* (010) orthorhombic ordered Ge0.5Si0.5O2 surface (space group Pmn2_1, no. 31), d_slab = 17.3 Å: DFT (r2SCAN) CBM depth below vacuum 5.03 eV
* In3Ga2P3As2 (space group Imm2), (010) surface, 6.1 Å film: DFT-PBEsol surface energy γ 0.72 J m⁻²
* tetragonal Zn6Te5Se (space group P-4m2, no. 115): Stillinger-Weber (force field) atomic volume 27.4 Å3/atom
* tetragonal CaNi2O4 (space group I4_1/a, no. 88): DFT (r2SCAN) formation energy per atom -1.66 eV/atom
* monoclinic Na2IrO3 (sodium iridate) (space group C2/m, no. 12): DFT-PBEsol total magnetic moment per atom 0.16 μ_B/atom
* monoclinic Mo3GeSi5 (space group Cm, no. 8): DFT-PBEsol density of states within about 0.4 eV of the Fermi energy 0.140 states/eV per atom
* tetragonal Si2GeC (space group P-4m2, no. 115): DFT (r2SCAN) (remark: doubtful: it includes the strain energy of another functional's geometry) ΔE_mix vs. F-43m SiGe and F-43m SiC 454.3 meV atom⁻¹
* (001) monoclinic ordered Hf0.5Zr0.5O2 surface (space group P2_1/c, no. 14), d_slab = 10.8 Å: DFT-PBE avg. NN distance rNN 2.019 Å, geometric slab thickness excluding atomic radii 9.638 Å, minimum nearest-neighbour distance 1.962 Å
* (100) monoclinic W2MoSi6 surface (space group C2/m, no. 12), d_slab = 15.7 Å: DFT-PBEsol avg. NN distance rNN 2.565 Å, geometric slab thickness excluding atomic radii 14.20 Å, minimum nearest-neighbour distance 2.515 Å
* trigonal ordered Cd0.25Zn0.75O (space group P3m1, no. 156), neutral antisite Zn on the Cd sublattice (Zn_Cd), simulation box of 32 atoms: DFT-PBEsol mean outward relaxation of the nearest neighbours around the defect -0.169 Å, largest displacement magnitude among host-lattice atoms 0.232 Å
* SnGeO4 (space group P2/c), (001) surface, 5.1 Å film: MACE-MPA-0 (machine-learned potential) surface energy γ 0.85 J m⁻²
* (11-20) rhombohedral ordered GaP0.2As0.4Sb0.4 surface (space group R3m, no. 160), d_slab = 8.2 Å: LAK ionization potential (IP) 5.02 eV